DFT results

crystal & symmetry & case & functional & remark & result \\
\hline
wurtzite AlN doped with Sc (25% of all cation sites), with the dopants restricted to alternating c-planes & - & no external stress, supercell composition Al36Sc12N48 & r²SCAN+rVV10 & this method missed its lab check & thickness coupling coefficient kt² 11.7 % \\
aqueous cleavage of the Ge-O bond of Ge(OH)3-OSiH3 (a cluster model of SiGe's oxide) by NH2OH (by its O) & - & 3 added explicit waters, c(etchant) = 1 mol/L, along the associative path & r²SCAN-D4/SMD//B3LYP-D4 & this method missed its lab check & free energy of activation ΔG_act (25 °C, max. rise from reactants or any prior minimum) 48.5 kJ/mol; log10 of the reaction rate per bond in 1/s from the Eyring equation at 25 °C with 1 M etchant 4.3 \\
GaN (gallium nitride) & P6_3mc, No. 186 & ordered Be-for-Ga substitution (1 per 8 Ga sites), wurtzite, charge-neutral Ga7BeN8 supercell, space group P3m1 & DFT (PBEsol) & - & average lattice constant a (per host unit cell) 3.139 Å; c_avg (host-cell basis) 5.122 Å \\
NH2/NH-terminated amorphous Si3N4 (4.3 NH2/nm², 4.3 NH/nm²) & - & reaction [C4H10O3Si]H* + Hf(NMe2)4 → [C4H10O3Si]Hf(NMe2)3* + HNMe2 (Hf(NMe2)4 = tetrakis(dimethylamido)hafnium) at a full inhibitor layer of butyltrihydroxysilane (bound by Si(nBu)(OH)3 + NH2* → SiC4H11O3* + NH3; 3.4 per nm²), less one molecule per cell,, 1.16 nm² supercell, gas pressure 10 Pa & transition-state theory on ωB97M-V//r²SCAN+rVV10 & not checked against measurements; its edge-sharing tetrahedra may be unusually reactive; one patch of a glass that a learned potential made; the reference layer relaxed to a lower form; the separated products may be too high; the slab has a lower form; with estimated vibrations & log10[k_des(product) (s⁻¹)] at 250 °C 12.7 \\